Computed values

LAK on r2SCAN geometries run on amorphous indium zinc oxide with an atomic In:Zn ratio of 2:1, In atom (with a share of the trapped electrons; neighbours O at 2.07, 2.16, 2.26, 2.37 and 2.39 Å; nearest metal In at 2.94 Å; 6.71 Å from the defect) at an O vacancy holding one H (charge -1; as H on metal; the missing O was bonded to 3 In and 1 Zn; nearest metals In at 1.8 Å, In at 2.3 Å, Zn at 2.7 Å, In at 3.7 Å and In at 3.8 Å) (remark: such values missed their lab check, which had only other elements; a learned potential made the glass; it may ionize in a larger cell; metals trap two of the electrons, and in HSE06 such forms are almost never as stable as charge +1) finished: ¹¹⁵In quadrupolar coupling constant C_Q = 238 MHz, η (EFG) = 0.48